DFT (r2SCAN) predicts that the (010) surface of Sr2PdGe2 (space group C2/m) (8.8 Å film) has a surface energy of 0.8 J/m2.

TM gives a (010) slab of RhLaGe (space group C2/m) (8.8 Å film) (remark: doubtful: it includes the strain energy of another functional's geometry) a surface energy of 1.6 J/m2.

DFT (r2SCAN) gives a (110) slab of Sn2SrTe3 (space group Pmc2_1) (12.1 Å film) a surface energy of 0.3 J/m2.

hybrid DFT (HSE06) gives the (11-20) surface of VTi3C3N (space group R3m) (4.5 Å film) (remark: doubtful: it includes the strain energy of another functional's geometry) a surface energy of 3.8 J/m2.